DFT results

| Formula | Space group | System | Functional | Remark | Result |
|---|---|---|---|---|---|
| CaGa2As2O7 | R32, rhombohedral | N_O center (2-fold site), site fraction 1/21 | HSE | - | cell length a 5.178 Å; lattice parameter c 23.88 Å; ⟨d_NN⟩ (dopant site, 2-fold coordination) 1.845 Å; relative change in mean atomic volume 0.520 % |
| (001) intermetallic CaMg3Zn surface | P21/m, monoclinic | slab thickness = 7.8 Å | vdW-DF-cx | - | γ_surf 0.97 J m-2 |
| HfZr3C4 | R-3m | P substituting for C (next to 6 Zr), 1 in 16 | r2SCAN+SOC | - | density of electronic states g(E) within roughly 0.4 eV on either side of the Fermi level 0.146 states/eV per atom |
| Sc4TiIn5 | P4/mmm | - | r2SCAN+rVV10 | - | density of electronic states g(E) within roughly 0.2 eV on either side of the Fermi level 0.558 states/eV per atom; electron spin polarization in an energy window around E_F 27.16 %; max. atomic spin moment m_s 0.610 Bohr magnetons |
| chalcopyrite CGSe | - | vanadium replacing Ga, site fraction 1/8 | GGA-PBEsol | - | total magnetization of the cell 2 Bohr magnetons; max. atomic spin moment m_s 1.853 Bohr magnetons |
| HfZrSnS6 | - | sheet | HSEsol | - | calculated max. energy gap near E_F 1.568 eV; calculated ε(lowest unoccupied) − ε(highest occupied) 1.568 eV |
| (110) intermetallic FeCo2Ni2 surface | I4mm, tetragonal | slab thickness = 7.0 Å | GGA-PBEsol | - | density of electronic states g(E) within roughly 0.2 eV on either side of the Fermi level 1.187 states/eV per atom; electron spin polarization in an energy window around E_F -70.65 %; max. atomic spin moment m_s 2.936 Bohr magnetons |
| strontium indium aluminum germanide SrInAlGe2 | P3m1, trigonal | - | GGA-PBEsol | - | bulk modulus 52 GPa |
| NbW3S6Te2 | Cm, monoclinic | neutral Vac_S center (site 2 of 6), 24 atoms per supercell | LDA | - | density of electronic states g(E) within roughly 0.4 eV on either side of the Fermi level 0.352 states/eV per atom |
| Ti2MnFe | P4/mmm | (110) surface, 8.3 Å film | GGA-PBEsol | - | density of electronic states g(E) within roughly 0.2 eV on either side of the Fermi level 0.996 states/eV per atom; electron spin polarization in an energy window around E_F -31.61 %; max. atomic spin moment m_s 2.089 Bohr magnetons |
| (10-11) intermetallic Ti3In2 surface | R-3m, rhombohedral | slab thickness = 3.9 Å | GGA-PBEsol | - | γ_surf 1.61 J m-2 |
| intermetallic Sr2Cu3Al6 | - | thin (10-10)-oriented layer, about 13 Å thick, orientation given in the ordered crystal's axes, with silver in place of the outermost copper | MGGAC | doubtful | density of electronic states g(E) within roughly 0.2 eV on either side of the Fermi level 0.337 states/eV per atom |
| Lu2SiO5 | P21/c | Ni substituting for Si, 1 in 4 | DD-r2SCANH | - | calculated ε(lowest unoccupied) − ε(highest occupied) 2.609 eV; total magnetization of the cell 2 Bohr magnetons; max. atomic spin moment m_s 1.530 Bohr magnetons |
| inverse Heusler Mn2CoSi | F-43m | - | r²SCAN | doubtful | density of electronic states g(E) within roughly 0.4 eV on either side of the Fermi level 0.456 states/eV per atom; electron spin polarization in an energy window around E_F 97.72 %; max. atomic spin moment m_s 2.921 Bohr magnetons |
| intermetallic Au6Cu5In | - | thin (001)-oriented layer, slab thickness ca. 13 Å, Miller indices {110} referred to the underlying cubic lattice | r²SCAN | - | vacuum work function 5.00 eV |
| (101) intermetallic Ti2Co2Pd surface | P4/mbm, tetragonal | slab thickness = 7.9 Å | HSE | doubtful: it includes the strain energy of another functional's geometry | γ_surf 2.35 J m-2 |
| (001) pyrite-type SiN2 surface | - | slab thickness = 8.9 Å | GGA-PBEsol | - | calculated E_g^dir 3.395 eV |
| intermetallic Ti3In | Pm-3m, cubic | - | r²SCAN | doubtful | Fermi velocity averaged over the Fermi surface 2.045 10⁵ m/s |
| intermetallic Ca4La | R-3m, rhombohedral | - | PET-OMat-S (machine-learned potential) | - | mean atomic volume 40.9 Å³ per atom |
| CaMgAg4 | F-43m | Cd substituting for Mg, 1 in 4 | MS-B86bl | - | substitutional energy 0.13 eV |
| (10-10) intermetallic Y2Ir3Ga surface | P63/mmc, hexagonal | slab thickness = 4.7 Å | HISS | - | calculated electronic band gap 0.00 eV |
| GaSiO3 | P-31m, trigonal | - | SCAN+rVV10 | - | formation energy from the elements -2.36 eV/atom |
| Sn2Ge6Se6TeS | Imm2 | - | BEEF-vdW | - | CBM effective mass 0.89 m_0 |
| intermetallic V5RhPt4 | P4/mmm, tetragonal | Zn_Pt center (site 1 of 2), 12.5% Zn doping | r2SCAN+SOC | - | density of electronic states g(E) within roughly 0.4 eV on either side of the Fermi level 0.868 states/eV per atom |
| sodium gallium fluoride Na2GaF5 | C2/m, monoclinic | - | N12-SX | - | calculated electronic band gap 7.89 eV |
| intermetallic PtPdNi4 | F-43m, cubic | neutral H_i center, vs. pure elements, 24 atoms/cell | HSE | doubtful: it includes the strain energy of another functional's geometry | formation enthalpy -3.30 eV |
| ytterbium aluminum germanide YbAl2Ge2 | P-3m1, trigonal | (0001) surface, slab thickness = 20.2 Å | r²SCAN | - | γ_surf 0.91 J m-2 |
| (110) intermetallic La2AgCu surface | P4/mmm, tetragonal | slab thickness = 10.5 Å | r²SCAN | - | average nearest-neighbor distance ⟨d_NN⟩ 2.992 Å; slab thickness between the outermost nuclei 8.092 Å; separation of the closest pair of atoms 2.929 Å |
| CsICl6 | R-3m, rhombohedral | - | DD-RSH-CAM | - | median optical transition energy 6.785 eV |
| Li2PdTeO6 | R3, rhombohedral | As_Te center, site fraction 1/4 | PET-OMat-S (machine-learned potential) | - | substitutional energy 0.21 eV |
| intermetallic LaGaBi2 | P6/mmm, hexagonal | Te_Bi center (next to 4 Bi and 4 La), site fraction 1/24 | r2SCAN-L | - | density of electronic states g(E) within roughly 0.4 eV on either side of the Fermi level 0.288 states/eV per atom |
| 6R-tantalum(IV) selenide | R3m, rhombohedral | Br_Se center (site 1 of 4), site fraction 1/16 | MACE-MPA-0 (machine-learned potential) | doubtful: it includes the strain energy of another functional's geometry | substitutional energy -0.52 eV |